V2RuCoGe2 in Pmn2_1, no. 31, (100) face, 9.4 Å film by r2SCAN -> density of states within about 0.2 eV of the Fermi level 0.881 states/eV per atom
NbMoSi4 in Cmmm, no. 65 by PBE -> density of states within about 0.2 eV of the Fermi level 0.290 states/eV per atom
TiMoSi2 in Pmn2_1, no. 31, (100) face, 4.0 Å film by PBE -> density of states within about 0.2 eV of the Fermi level 0.878 states/eV per atom
MoP2 (molybdenum diphosphide) in Cmc2_1, no. 36, (010) face, 11.1 Å film by PBEsol -> density of states within about 0.2 eV of the Fermi level 0.260 states/eV per atom
PtTe in R-3m, no. 166, (10-11) face, 10.1 Å film by PBEsol -> density of states within about 0.2 eV of the Fermi level 0.562 states/eV per atom
AuCuAl4 in I422, no. 97 by PBE+D3 -> density of states within about 0.2 eV of the Fermi level 0.336 states/eV per atom
CoNiGe2 in Pmc2_1, no. 26 by rev-vdW-DF2 -> density of states within about 0.2 eV of the Fermi level 0.372 states/eV per atom
WCrN2 in I4mm by LDA -> density of states within about 0.2 eV of the Fermi level 0.578 states/eV per atom, mean Fermi velocity 3.631 10⁵ m/s
NbC (columbium carbide), slab cut parallel to the (110) plane, about 13 Å thick by r2SCAN -> density of states within about 0.2 eV of the Fermi level 0.414 states/eV per atom
delta′-Ti2N in I41/amd by AM05 -> density of states within about 0.2 eV of the Fermi level 0.399 states/eV per atom
SrAg2Si2 in I4/mmm, no. 139, (100) face, 4.3 Å film by LDA (remark: doubtful) -> density of states within about 0.2 eV of the Fermi level 0.658 states/eV per atom
WC-type niobium(III) nitride in P-6m2, no. 187, (11-20) face, 8.8 Å film by PBE -> density of states within about 0.2 eV of the Fermi level 0.557 states/eV per atom
GaSb in I-4m2, (100) surface, 16.3 Å film by PBEsol (remark: doubtful) -> density of states within about 0.2 eV of the Fermi level 0.443 states/eV per atom
FeB-type hafnium monosilicide by LDA (VWN) -> density of states within about 0.2 eV of the Fermi level 0.228 states/eV per atom
elemental bismuth-I by LDA (remark: doubtful) -> density of states within about 0.2 eV of the Fermi level 0.056 states/eV per atom
GeSb2Te4 in R-3m, (10-11) surface, 3.7 Å film by PBEsol -> density of states within about 0.2 eV of the Fermi level 0.504 states/eV per atom
CrGeTe2, (10-10) film, about 11 Å thick (on the ordered crystal's own axes) by PBEsol -> density of states within about 0.2 eV of the Fermi level 0.353 states/eV per atom, spin polarisation near the Fermi level 91.48 %, largest spin moment on one atom 3.598 μB
α-ZrSi in Pnma, (010) surface, 5.7 Å film by LDA -> density of states within about 0.2 eV of the Fermi level 0.439 states/eV per atom
BaTl2 in P6_3/mmc, no. 194 by PW91 (remark: doubtful) -> density of states within about 0.2 eV of the Fermi level 0.183 states/eV per atom
Rb2OsBr6 in Fm-3m, no. 225, (111) face, 17.9 Å film by PBEsol -> density of states within about 0.2 eV of the Fermi level 0.578 states/eV per atom, spin polarisation near the Fermi level -99.07 %, largest spin moment on one atom 1.167 μB
Zr6CN5 in C2/m, no. 12, (100) face, 4.8 Å film by PW91 -> density of states within about 0.2 eV of the Fermi level 0.452 states/eV per atom
Au2Cu in P-3m1, no. 164, (0001) face, 19.8 Å film by LDA (remark: doubtful: the k-mesh, or the interpolation on it, may be too coarse) -> density of states within about 0.2 eV of the Fermi level 0.290 states/eV per atom
Co2HfSi2 in I4/mmm, no. 139, (100) face, 5.6 Å film by PBE -> density of states within about 0.2 eV of the Fermi level 1.075 states/eV per atom
TaW in Cmme, no. 67, (010) face, 9.2 Å film by r2SCAN -> density of states within about 0.2 eV of the Fermi level 0.735 states/eV per atom
dhcp Al in P63/mmc, (0001) surface, 4.7 Å film by PBE (remark: doubtful) -> density of states within about 0.2 eV of the Fermi level 0.474 states/eV per atom
InSn, (010) film, about 10 Å thick ({110} on the underlying cubic axes), with Tl for the outermost In by PBE+D3 (remark: doubtful) -> density of states within about 0.2 eV of the Fermi level 0.541 states/eV per atom
CoPtNi in P3m1, no. 156, (11-20) face, 6.6 Å film by r2SCAN -> density of states within about 0.2 eV of the Fermi level 0.788 states/eV per atom, spin polarisation near the Fermi level -53.62 %, largest spin moment on one atom 2.183 μB
Fe2CoNi in I-4m2, (100) surface, 5.2 Å film by PBEsol -> density of states within about 0.2 eV of the Fermi level 1.088 states/eV per atom, spin polarisation near the Fermi level -65.58 %, largest spin moment on one atom 2.868 μB
ordered W0.5Mo0.5N in P3m1, no. 156, (11-20) face, 4.4 Å film by PBE -> density of states within about 0.2 eV of the Fermi level 0.475 states/eV per atom
B20 NiSi in P213, (001) surface, 9.0 Å film by PBEsol -> density of states within about 0.2 eV of the Fermi level 0.343 states/eV per atom
AuCuSn2, (10-10) film, about 8 Å thick, with Ag for the outermost Sn by PBE -> density of states within about 0.2 eV of the Fermi level 0.344 states/eV per atom
ThRh2 in P63/mmc, (10-10) surface, 12.1 Å film by r2SCAN -> density of states within about 0.2 eV of the Fermi level 0.581 states/eV per atom